Simulation summary

When Sb_{Ga} in cubic ordered Ga0.25Al0.75P in No. 215 (an ordered alloy) is calculated with DD-RSH-CAM, the nearest-neighbour Sb–P distance, charge state +2 is 2.48 Å, the displacement of Sb from the lattice site in charge state +2 is 0.00 Å, the nearest-neighbour Sb–P distance, charge state +1 is 2.56 Å, the displacement of Sb from the lattice site in charge state +1 is 0.01 Å, the nearest-neighbour Sb–P distance, charge state 0 is 2.63 Å and the displacement of Sb from the lattice site in charge state 0 is 0.03 Å.